DFT results

| Crystal | Symmetry | Method | Result |
|---|---|---|---|
| C2H6N4NaO4P | C2/c, no. 15 | r2SCAN+rVV10 | zz component of the Na electric-field-gradient tensor in its principal axis system -0.84 ×10²¹ V/m²; η of the EFG at Na 0.56; magnitude of e²qQ/h at the Na site 2.10 MHz; maximum sodium nuclear quadrupole resonance (NQR) frequency 1.10 MHz; zz component of the C electric-field-gradient tensor in its principal axis system 2.92 ×10²¹ V/m²; η of the EFG at C 0.27 |
| Zr5Sn2Si2 | Cmce, no. 64 | r²SCAN | zz component of the Sn electric-field-gradient tensor in its principal axis system 15.9 ×10²¹ V/m²; η of the EFG at Sn 0.40; zz component of the Si electric-field-gradient tensor in its principal axis system 2.45 ×10²¹ V/m²; η of the EFG at Si 0.21 |
| LiPd2Au5 | I4/mmm, no. 139 | r²SCAN | zz component of the Li electric-field-gradient tensor in its principal axis system 0.01 ×10²¹ V/m²; zz component of the Pd electric-field-gradient tensor in its principal axis system 2.60 ×10²¹ V/m²; η of the EFG at Pd 0.80; magnitude of e²qQ/h at the Pd site 41.6 MHz; maximum palladium nuclear quadrupole resonance (NQR) frequency 11.4 MHz |
| MnFe(PO4)2 | P21/m, no. 11 | r2SCAN+U | zz component of the Mn electric-field-gradient tensor in its principal axis system 2.21 ×10²¹ V/m²; η of the EFG at Mn 0.65; magnitude of e²qQ/h at the Mn site 17.6 MHz; maximum manganese nuclear quadrupole resonance (NQR) frequency 4.94 MHz; zz component of the Fe electric-field-gradient tensor in its principal axis system 7.29 ×10²¹ V/m²; η of the EFG at Fe 0.79 |
| K2Cu2CrTe4 | C2/m | r2SCAN+rVV10 | zz component of the K electric-field-gradient tensor in its principal axis system -0.89 ×10²¹ V/m²; η of the EFG at K 0.01; magnitude of e²qQ/h at the K site 1.30 MHz; maximum potassium nuclear quadrupole resonance (NQR) frequency 0.648 MHz; zz component of the Cu electric-field-gradient tensor in its principal axis system 2.45 ×10²¹ V/m²; η of the EFG at Cu 0.98 |
| Y2Co2Zn | C2/c, no. 15 | r²SCAN | zz component of the Zn electric-field-gradient tensor in its principal axis system 2.96 ×10²¹ V/m²; η of the EFG at Zn 0.93; magnitude of e²qQ/h at the Zn site 8.74 MHz; maximum zinc nuclear quadrupole resonance (NQR) frequency 2.34 MHz |
| HfNiGa | P-62m, no. 189 | r²SCAN | zz component of the Hf electric-field-gradient tensor in its principal axis system 9.41 ×10²¹ V/m²; η of the EFG at Hf 0.80; magnitude of e²qQ/h at the Hf site 767 MHz; maximum hafnium nuclear quadrupole resonance (NQR) frequency 153 MHz; zz component of the Ga electric-field-gradient tensor in its principal axis system -2.84 ×10²¹ V/m²; η of the EFG at Ga 0.98 |
| LaRuGe2 | Pnma | r²SCAN | zz component of the La electric-field-gradient tensor in its principal axis system -4.14 ×10²¹ V/m²; η of the EFG at La 0.48; magnitude of e²qQ/h at the La site 20.6 MHz; maximum lanthanum nuclear quadrupole resonance (NQR) frequency 4.31 MHz; zz component of the Ru electric-field-gradient tensor in its principal axis system -4.37 ×10²¹ V/m²; η of the EFG at Ru 0.19 |
| HfNb2B6 | P6/mmm, no. 191 | r²SCAN | zz component of the Hf electric-field-gradient tensor in its principal axis system 7.91 ×10²¹ V/m²; η of the EFG at Hf 0.00; magnitude of e²qQ/h at the Hf site 645 MHz; maximum hafnium nuclear quadrupole resonance (NQR) frequency 138 MHz; zz component of the Nb electric-field-gradient tensor in its principal axis system 5.23 ×10²¹ V/m²; η of the EFG at Nb 0.00 |
| CaY2S4 | Pnma, no. 62 | r²SCAN | zz component of the Ca electric-field-gradient tensor in its principal axis system 0.68 ×10²¹ V/m²; η of the EFG at Ca 0.63; magnitude of e²qQ/h at the Ca site 0.672 MHz; maximum calcium nuclear quadrupole resonance (NQR) frequency 0.138 MHz |
| Ba2AlUS6 | Fm-3m, no. 225 | r²SCAN | zz component of the Ba electric-field-gradient tensor in its principal axis system 0.00 ×10²¹ V/m²; zz component of the Al electric-field-gradient tensor in its principal axis system 0.00 ×10²¹ V/m²; zz component of the S electric-field-gradient tensor in its principal axis system 2.70 ×10²¹ V/m²; η of the EFG at S 0.00; magnitude of e²qQ/h at the S site 4.52 MHz; maximum sulfur nuclear quadrupole resonance (NQR) frequency 2.26 MHz |
| ordered SnSe1.5S0.5 | P-1, no. 2 | r2SCAN+rVV10 | zz component of the S electric-field-gradient tensor in its principal axis system -6.00 ×10²¹ V/m²; η of the EFG at S 0.02; magnitude of e²qQ/h at the S site 10.1 MHz; maximum sulfur nuclear quadrupole resonance (NQR) frequency 5.03 MHz |